Computed values

crystal & symmetry & theory & result \\
\hline
HfTaCo & Fmmm & r²SCAN & states at the Fermi level per eV per atom of its element (Hf 5d) 0.79; states at the Fermi level per eV per atom of its element (Ta 5d) 0.63; states at the Fermi level per eV per atom of its element (Co 3d) 0.69 \\
Zr$_{2}$Ru$_{6}$B & Fm$\bar{3}$m & r²SCAN & states at the Fermi level per eV per atom of its element (Zr 4d) 0.58; states at the Fermi level per eV per atom of its element (Ru 4d) 1.07; states at the Fermi level per eV per atom of its element (B 2p) 0.26 \\
Hf$_{4}$FeCo & I422 & r²SCAN & states at the Fermi level per eV per atom of its element (Hf 5d) 0.70; states at the Fermi level per eV per atom of its element (Fe 3d) 0.61; states at the Fermi level per eV per atom of its element (Co 3d) 0.42 \\
CaCuP & P63/mmc & r²SCAN & states at the Fermi level per eV per atom of its element (Ca 3d) 0.068; states at the Fermi level per eV per atom of its element (Cu 3d) 0.002; states at the Fermi level per eV per atom of its element (P 3p) 0.006 \\
VMo$_{2}$Cr$_{6}$ & C2/m & r²SCAN & states at the Fermi level per eV per atom of its element (V 3d) 0.50; states at the Fermi level per eV per atom of its element (Mo 4d) 0.27; states at the Fermi level per eV per atom of its element (Cr 3d) 0.21 \\
Y$_{8}$Ge$_{3}$PTe$_{4}$ & R$\bar{3}$m & r2SCAN+rVV10 & states at the Fermi level per eV per atom of its element (Y 4d) 0.27; states at the Fermi level per eV per atom of its element (Ge 4s) 0.001; states at the Fermi level per eV per atom of its element (Ge 4p) 0.071; states at the Fermi level per eV per atom of its element (P 3p) 0.031; states at the Fermi level per eV per atom of its element (Te 5s) 0.001; states at the Fermi level per eV per atom of its element (Te 5p) 0.041 \\
Ag3Au6Al & P21/m & r²SCAN & states at the Fermi level per eV per atom of its element (Ag 4d) 0.043; states at the Fermi level per eV per atom of its element (Au 5d) 0.087; states at the Fermi level per eV per atom of its element (Al 3p) 0.39 \\
Sr$_{2}$CuGa$_{3}$Al$_{4}$ & P$\bar{4}$m2 & r²SCAN & states at the Fermi level per eV per atom of its element (Sr 4d) 0.32; states at the Fermi level per eV per atom of its element (Cu 3d) 0.097; states at the Fermi level per eV per atom of its element (Ga 4s) 0.016; states at the Fermi level per eV per atom of its element (Ga 4p) 0.24; states at the Fermi level per eV per atom of its element (Al 3p) 0.24 \\
CaPdAs2 & Cmcm & r²SCAN & states at the Fermi level per eV per atom of its element (Ca 3d) 0.15; states at the Fermi level per eV per atom of its element (Pd 4d) 0.29; states at the Fermi level per eV per atom of its element (As 4s) 0.036; states at the Fermi level per eV per atom of its element (As 4p) 0.37 \\
SmRhIn & P$\bar{6}$2m & r²SCAN & states at the Fermi level per eV per atom of its element (Sm 5d) 0.68; states at the Fermi level per eV per atom of its element (Rh 4d) 0.48; states at the Fermi level per eV per atom of its element (In 5s) 0.039; states at the Fermi level per eV per atom of its element (In 5p) 0.61 \\
HfTa$_{14}$Nb & Cmmm & r²SCAN & states at the Fermi level per eV per atom of its element (Hf 5d) 1.11; states at the Fermi level per eV per atom of its element (Ta 5d) 1.10; states at the Fermi level per eV per atom of its element (Nb 4d) 0.97 \\
SrPt3Sb2 & C2/m & r²SCAN & states at the Fermi level per eV per atom of its element (Sr 4d) 0.31; states at the Fermi level per eV per atom of its element (Pt 5d) 0.38; states at the Fermi level per eV per atom of its element (Sb 5s) 0.047; states at the Fermi level per eV per atom of its element (Sb 5p) 0.44 \\
ScNi6Si4 & P-6m2 & r²SCAN & states at the Fermi level per eV per atom of its element (Sc 3d) 0.81; states at the Fermi level per eV per atom of its element (Ni 3d) 0.47; states at the Fermi level per eV per atom of its element (Si 3p) 0.28 \\
indium(II) telluride (InTe) & P6$_{3}$/mmc & r2SCAN+rVV10 & states at the Fermi level per eV per atom of its element (In 5s) 0.23; states at the Fermi level per eV per atom of its element (In 5p) 0.10; states at the Fermi level per eV per atom of its element (Te 5s) 0.025; states at the Fermi level per eV per atom of its element (Te 5p) 0.24 \\
Ba2Sr5Mg & Pbam & r²SCAN & states at the Fermi level per eV per atom of its element (Ba 5d) 1.24; states at the Fermi level per eV per atom of its element (Sr 4d) 0.83 \\
Hf$_{2}$Mn$_{12}$P$_{7}$ & P$\bar{6}$ & r²SCAN & states at the Fermi level per eV per atom of its element (Hf 5d) 0.46; states at the Fermi level per eV per atom of its element (Mn 3d) 0.71; states at the Fermi level per eV per atom of its element (P 3p) 0.13 \\
Rh4PdPt3 & C2/m & r²SCAN & states at the Fermi level per eV per atom of its element (Rh 4d) 1.80; states at the Fermi level per eV per atom of its element (Pd 4d) 1.29; states at the Fermi level per eV per atom of its element (Pt 5d) 1.43 \\
LuTaB4 & Immm & r²SCAN & states at the Fermi level per eV per atom of its element (Lu 5d) 0.14; states at the Fermi level per eV per atom of its element (Lu 4f) 0.008; states at the Fermi level per eV per atom of its element (Ta 5d) 0.36; states at the Fermi level per eV per atom of its element (B 2p) 0.046 \\
Mg$_{2}$InSn$_{3}$ & P4/mmm & r²SCAN & states at the Fermi level per eV per atom of its element (In 5s) 0.13; states at the Fermi level per eV per atom of its element (In 5p) 0.24; states at the Fermi level per eV per atom of its element (Sn 5s) 0.072; states at the Fermi level per eV per atom of its element (Sn 5p) 0.50 \\
Ti8N5 & P-4m2 & r²SCAN & states at the Fermi level per eV per atom of its element (Ti 3d) 0.72; states at the Fermi level per eV per atom of its element (N 2p) 0.072 \\
In$_{2}$GaSn & Fm$\bar{3}$m & r²SCAN & states at the Fermi level per eV per atom of its element (In 5s) 0.12; states at the Fermi level per eV per atom of its element (In 5p) 0.26; states at the Fermi level per eV per atom of its element (Ga 4s) 0.067; states at the Fermi level per eV per atom of its element (Ga 4p) 0.43; states at the Fermi level per eV per atom of its element (Sn 5s) 0.081; states at the Fermi level per eV per atom of its element (Sn 5p) 0.33 \\
KHg$_{2}$F$_{6}$ & C2/m & r2SCAN+rVV10 & states at the Fermi level per eV per atom of its element (Hg 5d) 0.47; states at the Fermi level per eV per atom of its element (F 2p) 0.27 \\
La$_{2}$ScPd$_{3}$Ge$_{4}$ & P$\bar{4}$m2 & r²SCAN & states at the Fermi level per eV per atom of its element (La 5d) 0.39; states at the Fermi level per eV per atom of its element (La 4f) 0.074; states at the Fermi level per eV per atom of its element (Sc 3d) 0.56; states at the Fermi level per eV per atom of its element (Pd 4d) 0.24; states at the Fermi level per eV per atom of its element (Ge 4s) 0.040; states at the Fermi level per eV per atom of its element (Ge 4p) 0.34 \\
Sm2BiO2 & I4/mmm & r²SCAN & states at the Fermi level per eV per atom of its element (Sm 5d) 0.058; states at the Fermi level per eV per atom of its element (Bi 6s) 0.014; states at the Fermi level per eV per atom of its element (Bi 6p) 0.47; states at the Fermi level per eV per atom of its element (O 2p) 0.013 \\
HfZrB$_{3}$ & Cmcm & r²SCAN & states at the Fermi level per eV per atom of its element (Hf 5d) 0.59; states at the Fermi level per eV per atom of its element (Zr 4d) 0.29; states at the Fermi level per eV per atom of its element (B 2p) 0.069 \\
lithium ruthenate (Li$_{2}$RuO$_{3}$) & C2/m & r²SCAN & states at the Fermi level per eV per atom of its element (Ru 4d) 0.10; states at the Fermi level per eV per atom of its element (O 2p) 0.014 \\
Hf2ZrC2 & R-3m & r²SCAN & states at the Fermi level per eV per atom of its element (Hf 5d) 0.81; states at the Fermi level per eV per atom of its element (Zr 4d) 0.28; states at the Fermi level per eV per atom of its element (C 2p) 0.11 \\
La$_{3}$Pt$_{7}$B$_{2}$ & R$\bar{3}$m & r²SCAN & states at the Fermi level per eV per atom of its element (La 5d) 0.48; states at the Fermi level per eV per atom of its element (La 4f) 0.082; states at the Fermi level per eV per atom of its element (Pt 5d) 0.23; states at the Fermi level per eV per atom of its element (B 2p) 0.20 \\
Y$_{2}$RuGa$_{3}$ & R$\bar{3}$m & r²SCAN & states at the Fermi level per eV per atom of its element (Y 4d) 0.61; states at the Fermi level per eV per atom of its element (Ru 4d) 1.32; states at the Fermi level per eV per atom of its element (Ga 4s) 0.026; states at the Fermi level per eV per atom of its element (Ga 4p) 0.27 \\
CoNi5Pd2 & Immm & r²SCAN & states at the Fermi level per eV per atom of its element (Co 3d) 0.93; states at the Fermi level per eV per atom of its element (Ni 3d) 0.85; states at the Fermi level per eV per atom of its element (Pd 4d) 0.52 \\
Zn$_{4}$Ga$_{7}$Al & P$\bar{3}$m1 & r²SCAN & states at the Fermi level per eV per atom of its element (Zn 3d) 0.011; states at the Fermi level per eV per atom of its element (Ga 4s) 0.10; states at the Fermi level per eV per atom of its element (Ga 4p) 0.28; states at the Fermi level per eV per atom of its element (Al 3p) 0.19 \\
NiPt & Pmc2$_{1}$ & r²SCAN & states at the Fermi level per eV per atom of its element (Ni 3d) 1.17; states at the Fermi level per eV per atom of its element (Pt 5d) 0.65 \\